binary-encounter-Bethe (BEB) theory on Hartree-Fock orbitals with an ωB97M-V threshold gives gaseous Ir(CO)(PH3) (name: carbonyl(phosphine)iridium) (remark: not checked against measurements; Hartree-Fock's electronic state may differ from DFT's) a σ_ion (total, electron impact, 8 eV) of 0.0422 Å², a σ_ion (total, electron impact, 10 eV) of 0.518 Å², a σ_ion (total, electron impact, 12 eV) of 1.53 Å², a σ_ion (total, electron impact, 15 eV) of 3.17 Å², a σ_ion (total, electron impact, 20 eV) of 6.04 Å² and a σ_ion (total, electron impact, 30 eV) of 10.1 Å².
HSE06 on r²SCAN geometries gives an O atom (bonded to 3 In and 1 Zn; 2.73 Å from the defect) at an O vacancy (charge +2; the missing O was bonded to 3 In and 1 Zn; nearest metals Zn at 2.1 Å, In at 2.4 Å, In at 2.6 Å, In at 2.7 Å and Zn at 2.8 Å) in amorphous indium-zinc oxide (1:1 In:Zn) (remark: such values missed their lab check; a learned potential made the glass) a ¹⁷O quadrupolar coupling constant C_Q of 3.08 MHz.
scalar-relativistic r²SCAN predicts that the He + Fe system (two neutral atoms in free space) (minimum-energy electronic state among those found) has an ε_HOMO(R = 1.2 Å) of -4.12 eV, an ε_HOMO(R = 1.3 Å) of -3.99 eV, an ε_HOMO(R = 1.4 Å) of -3.99 eV, an ε_HOMO(R = 1.5 Å) of -3.84 eV, an ε_HOMO(R = 1.6 Å) of -3.74 eV and an ε_HOMO(R = 1.8 Å) of -4.05 eV.
ωB97M-V//ωB97X-D3(BJ) gives the gas-phase dissociative electron attachment e⁻ + PHMe2 → PMe2⁻ + H (remark: not checked against measurements) a 0 K thermochemical limit for the reaction of 2.79 eV.
DD-RSH-CAM predicts that substitutional Ge on the Zr site in polar orthorhombic ZrO2 (remark: a further charge may be stable) has a lower end of the stable charge-state range of -2 e.
transition-state theory on optB88-vdW//r²SCAN+rVV10 predicts that the reaction Cl* + SiH3Cl → H* + SiH2Cl2 on Si(100)-(2×1), with one Cl on each dimer atom (1.18 nm² cell, gas at 10 Pa) (remark: not checked against measurements) has a log10 of the first-order rate constant for desorption of the gaseous product in s⁻¹ at 250 °C of 12.8.
DFT (r2SCAN) predicts that a defect pair of a vacant O site and interstitial H in beta-Ga2O3 [C2/m, No. 12] (4-fold Ga-coordinated O site, mean distance 2.01 Å, total magnetic moment 0 μB for q = +3 and 1 μB for q = +2, metastable configuration for q = +2) (remark: one charge is never the lowest (negative U); the pair isn't bound at some charges; from an extrapolated curve; such barriers missed their lab check, and real ones can be far lower) has a classical barrier to electron trapping by the defect in charge state +3, from configuration-coordinate curves of 0.04 eV and an activation barrier for capture of an electron at charge +3, Marcus model of 0.05 eV.
transition-state theory on rev-vdW-DF2//r²SCAN+rVV10 gives the reaction SiMe(NMe2)3 → SiMe(NMe2)2* + NMe2* (SiMe(NMe2)3 = tris(dimethylamino)(methyl)silane) on a-HfO2 (6.7 OH/nm²) (surface cell area 1.19 nm², p = 10 Pa) (remark: this method missed its lab check on sticking probabilities; one patch of a glass that a learned potential made; with estimated vibrations) a base-10 logarithm of the unimolecular rate constant from the adsorbed state in s⁻¹ at 250 °C of -4.2.
DD-PBE0 on HSE06 geometries gives Al on Si's site next to As on Si's site in alpha-quartz SiO2 [P3221] (charge -1, spin 1/2, about C1 symmetry, nucleus: Si with 4 O at 1.61 to 1.62 Å, 3.12 Å from the atom with the most spin) (remark: this charge is never the stable one; the isotropic part lacks core polarization) a ²⁹Si Fermi contact term of 5.09 MHz and a ²⁹Si dipolar hyperfine coupling T (A∥ = a_iso + 2T) of -1.60 MHz.
RPBE//r²SCAN+rVV10 predicts that the pristine Si–Co–Si-terminated (111) surface of CoSi2 (periodic surface cell, 1.10 nm² in area) has an electron work function of 5.05 eV.
ωB97M-V//ωB97X-D3(BJ) gives gaseous RuO2(OH) (name: hydroxodioxoruthenium) (remark: not checked against measurements) an adiabatic ionisation potential (AIP) of 10.14 eV, a vertical electron affinity of 2.53 eV, an AEA of 2.93 eV and a vertical detachment energy of the anion of 3.17 eV.
detailed balance with unit sticking on RPBE//rev-vdW-DF2 predicts that MoCl3* on Si-terminated Mo5Si3(110) (remark: the same calculation in rev-vdW-DF2 missed its lab check on binding energies) has a desorption rate constant at 200 °C, log10(k/s⁻¹) of -14.8, a desorption rate constant at 300 °C, log10(k/s⁻¹) of -9.0 and a desorption rate constant at 400 °C, log10(k/s⁻¹) of -4.9.
DFT-PBEsol gives an anatase cell of 8 TiO2 units with lutetium replacing 1 of the titanium atoms and 1 H in the interstices (energetically most favorable arrangement found, no external stress, Cm space group, axes of the anatase parent cell with a ≤ b) (remark: the same calculation in PBEsol on the r2SCAN+rVV10 structure missed its lab check) an ion-clamped dielectric constant in the a direction of 5.95, an ion-clamped dielectric constant along b of 6.25 and an optical-frequency dielectric constant for E ∥ c of 5.66.
r²SCAN+rVV10 predicts that a full inhibitor layer of benzaldehyde (bound by benzaldehyde → C7H5O* + ½ H2) on bare copper(111) (lateral cell area 1.48 nm², 4.7 molecules per square nanometre) (remark: the full layer is unfavourable at 200 °C and 100 Pa; this layer may not form) has a diameter of the largest hole left once the weakest-bound molecule is removed of 2.8 angstrom, a vdW surface coverage fraction of 0.99, a largest opening diameter of 0.3 angstrom and a mean molecular height above the surface, measured to the topmost atom of 6.6 angstrom.
DFT (LDA) gives rutile-phase TiO2 containing 2 Y in place of Ti and 1 vacant O site per 8 formula units (most energetically favorable configuration examined, (110) film epitaxially constrained to the IrO2 lattice, symmetry P1) (remark: not checked against measurements; the rutile cell is partly reconstructed; for one orientation of the dopants) an energy of the strained cell relative to the stress-free cell of 44.2 meV per formula unit, a ⟨σ∥⟩ (tension positive) of -1.1 GPa, an in-plane strain εa imposed through the basal lattice constant (tensile > 0) of -5.45 % and an in-plane epitaxial strain applied through c (positive for tension) of 1.28 %.
DFT (r2SCAN) predicts that interstitial Na in zinc-blende InP (minimum-energy geometry along the jump path) (remark: this method missed its lab check) has a defect relaxation volume in charge state +1 at EF = E_VBM of 17.0 Å³ and a relaxation volume in charge state +1 with the Fermi level at the conduction band minimum of 30.7 Å³.
ωB97M-V/SMD//B3LYP-D4 with no outer waters gives ligand substitution in water ([Cu(H2O)4]⁺ + C4H5NO4²⁻ ⇄ [Cu(C4H5NO4)(H2O)]⁻ + 3 H2O) (ligand, in any protonation state: L-aspartate) (remark: this method missed its lab check; the method's mean absolute error on like measurements is 8.1 log units) a log₁₀ K_bind (25 °C) of 12.8 and a standard Gibbs free energy of reaction at 25 °C of -73.1 kJ mol⁻¹.
transition-state theory on RPBE//r²SCAN+rVV10 gives the reaction PH3(g) → PH2* + H* (dissociative adsorption; PH2 goes to the Ga atom and H to the Ge atom) at the two atoms of one dimer (bare Ge and bare Ga) on clean Ge(001)-(2×1) (slab model with a 2.56 nm² lateral cell) (remark: r2SCAN+rVV10 missed its lab check on barriers) a log10 of the reaction rate per free site in s⁻¹ from the gas at 1 Torr and 300 °C of -3.6, a log10 of the reaction rate per free site in s⁻¹ from the gas at 1 Torr and 400 °C of -2.6 and a log10 of the reaction rate per free site in s⁻¹ from the gas at 1 Torr and 500 °C of -1.9.
ωB97M-V/C-PCM//B3LYP-D4 predicts that the aqueous cleavage of the Si-N bond of Si(NH2)2F-NHSiH3 (a cluster model of silicon nitride) by HF with HCl (3 further explicit waters, etchant at 1 mol/L, its parts already together, associative path) (remark: this method missed its lab check) has a free energy of the pre-reaction complex with respect to the isolated reactants at 25 °C of -19.8 kJ mol⁻¹, a G_rel of the Si–F bond-forming, H-transfer transition state TS1 (25 °C, zero at separated reactants) of -11.4 kJ mol⁻¹, a G(first intermediate, adduct) − G(separated reactants) at 25 °C of -68.3 kJ mol⁻¹, a G(TS2) − G(separated reactants) for H transfer at 25 °C of -51.4 kJ mol⁻¹, a Gibbs energy ΔG of the 2nd intermediate (addition complex) relative to the infinitely separated reactants at 25 °C of -78.0 kJ mol⁻¹ and a free energy of the Si–O bond-forming transition state TS3 relative to the isolated reactants at 25 °C of -66.2 kJ mol⁻¹.
rev-vdW-DF2 gives the surface reaction CCHCCHCO_ads → CHCCHC_ads + CO_ads over Ru(0001) a stretched C–C distance of the dissociating bond in the transition state of 1.57 angstrom, a transition-state imaginary-mode wavenumber with immobile slab atoms, sign dropped of 150 cm⁻¹, a q_Bader(ads) at the TS of -1.03 e and a ΔZPE‡ (forward) of -0.04 eV.
DFT (r2SCAN) gives Co substituting for Zn at the (111) coherent twin boundary in ZnTe [F-43m, No. 216] (rotational twin, charge state 0) a magnetic moment of Co at the site nearest the fault plane of 2.41 μ_B and a magnetic moment of Co far from the fault of 2.40 μ_B.
r²SCAN+rVV10 predicts that sub-stoichiometric tetragonal Hf0.5Zr0.5O2 (P42/nmc) with 1.56% uncompensated vacancies on O sites (-2% biaxial strain relative to the polar phase's (111) plane, lowest-energy orientation for this phase, one Hf16Zr16O63 SQS cell) (remark: not checked against measurements; the tetragonal cell is distorted, and is tetragonal only on average) has a shortest cell edge in the pseudocubic setting of 5.104 angstrom, an intermediate-length cell edge in the pseudocubic setting of 5.106 angstrom and a long-axis lattice parameter of the pseudocubic cell of 5.253 angstrom.
RPBE gives a defect pair of a substitutional Ru dopant and a single vacancy in Ta [Im-3m, No. 229] (minimum-energy geometry along the jump path) (remark: the same calculation in PBEsol missed its lab check) an Ω_rel of -13.8 Å³.
r²SCAN on r²SCAN+rVV10 geometries gives the reaction Si-H + NH3 → Si-NH2 + H2 of one molecule with one Si-H bond in hydrogenated amorphous silicon carbide (SiC:H) with 42% H (modelled as Si40C44H60) (at one 1.49 Å bond picked for a low transition state, with the attacked Si bonded to 1 H and 3 C, and the leaving H to 1 Si) (remark: barely checked against measurements; the glass is a bond-switching model; probably about 0.2 eV too low, to judge by coupled cluster on molecules; the highest of 2 saddles) a transition state energy ETS (referenced to the free gas and pristine glass) of 1.30 eV and an activation barrier ΔE‡ referenced to the molecule's most stable precursor state at the bond of 1.42 eV.